Calculated properties

crystal & space group & case & functional & remark & result \\
\hline
Ni(Me-amd)2 adsorbed on Al-terminated NiAl(100) & - & Me-amd: N,N'-dimethylacetamidinate & RPBE//rev-vdW-DF2 & the same calculation in rev-vdW-DF2 missed its lab check on binding energies; some starts fell apart, so it may be short-lived & harmonic Gibbs free energy of adsorption at 10 Pa and 200 °C -1.75 eV; harmonic Gibbs free energy of adsorption at 10 Pa and 300 °C -1.36 eV; harmonic Gibbs free energy of adsorption at 10 Pa and 400 °C -0.97 eV \\
ZnTe (F-43m) with P replacing 3.12% of the Te atoms (5.6×10²⁰ cm⁻³) & - & periodically arranged neutral impurities, cell dimensions from r2SCAN+rVV10 for the undoped crystal, no spin-orbit interaction & TASK on r2SCAN geometries & not checked against measurements & ratio of free-hole concentration to dopant concentration 1 \\
Si2N2O & Cmc21 & B on Si's site next to N on O's site, charge -1, spin 1/2, about C1 symmetry, nucleus: Si with 1 O at 1.63 Å and 3 N at 1.70 to 1.75 Å, 3.93 Å from the atom with the most spin & r2SCAN on HSE06 geometries & the isotropic part lacks core polarization & isotropic part of the ²⁹Si hyperfine tensor -7.72 MHz; silicon-29 dipolar hyperfine coupling constant (A∥ − A$_{iso}$)/2 -0.97 MHz \\
carbon on the oxygen site with added hydrogen near the interface of a-Al$_{2}$O$_{3}$ on a-InGaZn$_{4}$O$_{7}$ & - & d$_{int}$ = 1.9 Å (in a-InGaZn$_{4}$O$_{7}$, from interface #1) & HSE06 & one site in one model; the passivant doesn't stay bonded at the defect; this method missed its lab check & isotropic C$\bar{1}$3 hyperfine parameter of the atom with the largest spin population, charge 0 68.4 MHz \\
ordered In$_{0.25}$Al$_{0.75}$As & P$\bar{4}$3m & $\mathrm{Si_{i}}$ center, ordered alloy & DD-RSH-CAM & a charge may not be stable; a lower state may be missing; this method missed its lab check & (0/2-) CTL above the VBM 1.98 eV; (0/2-) CTL below the CBM 0.27 eV \\
transition structure for formation of MoOF$_{3}$I and SiH$_{2}$FI via gas-phase ligand exchange of MoOF$_{4}$ with SiH$_{2}$I$_{2}$ & - & on the singlet potential energy surface & ωB97X-D3(BJ) & - & d(Si–F) of the forming bond 2.12 Å; Mayer's bond order for the nascent silicon-fluorine bond 0.29 \\
α-cristobalite SiO$_{2}$(101) slab terminated by 2.4 Me3SiO and 2.4 OH groups per nm² of surface & - & C atom (in a molecule with no bond to the surface; bonded to 3 H and C; one of 8 alike) of intact adsorbed Hf(NEt2)4, adsorption density 0.61 nm⁻² & r2SCAN+rVV10 & one of several forms of this termination & C-H bond distance 1.09 Å; C–C bond length 1.52 Å; vertical offset Δz from the highest non-H atom of the pre-adsorption surface 3.1 Å \\
NH$_{2}$/NH-terminated β-Si$_{3}$N$_{4}$(0001) (6.0 NH$_{2}$/nm², 6.0 NH/nm²) & - & etch step (*N)2(*NH)Si(CF3) + HF(g) → (*N)2(*NH)SiF + CHF3(g) (HF replacing CF3), lateral cell size: 1.50 nm² & HSE06-D3(BJ)//r2SCAN+rVV10 & not checked against measurements & energy of adsorption before reaction (negative = favourable) -0.64 eV; reaction energy ΔE$_{r}$ (free reactants → free products) -1.77 eV; energy of reaction from infinitely separated reactants to surface-bound products prior to desorption -2.05 eV; desorption energy of the gas-phase product 0.28 eV \\
m-hafnium dioxide & - & $\mathrm{Cu_{i}}$-$\mathrm{Ca_{Hf}}$ associate, charge 0, spin 1/2, about C1 symmetry, nucleus: O with 1 Cu at 1.90 Å, 2 Hf at 2.05 to 2.13 Å and 1 Ca at 2.32 Å, 1.9 Å from the atom with the most spin & HSE06 & - & ¹⁷O A-tensor eigenvalue of smallest magnitude -18.8 MHz; ¹⁷O HFC principal value A$_{ii}$ (second largest in magnitude) -18.9 MHz; largest-magnitude principal value of the ¹⁷O hyperfine tensor -66.5 MHz; core-polarization contribution to the ¹⁷O isotropic hyperfine coupling constant 12.5 MHz \\
RhSi (rhodium monosilicide) & Pnma & Mo diffusing by the vacancy mechanism, at a Rh lattice site with a paired Rh vacancy, cell axes ordered b < a < c & r²SCAN & this method missed its lab check; an upper bound & activation energy for diffusion with a frozen-in vacancy concentration 2.61 eV \\
the reaction SiHCl3* → SiHCl2* + Cl* on Ni/Si-terminated NiSi(111) precovered with 1.9 Me-amd per nm² & - & 1.54 nm² cell, Me-amd: N,N'-dimethylacetamidinate & rev-vdW-DF2 & not checked against measurements; the layer rearranges into a higher form than its reference, and a lower one may exist; the search may have missed a lower arrangement of the layer & energy of reaction with all species adsorbed separately -1.17 eV \\
Re (rhenium) & P6$_{3}$/mmc & (10$\bar{1}$1) cleavage, cut between atomic planes 1.75 Å apart, reconstructed in a cell of 5.24 × 5.51 Å at 105° & PBEsol on rescaled r2SCAN geometries & not checked against measurements; in r2SCAN the structure is unstable, or nearly so, even before it's strained & Griffith work of fracture after relaxation (both fracture surfaces together, lowest-energy structure identified by r2SCAN) 7.34 J/m^2 \\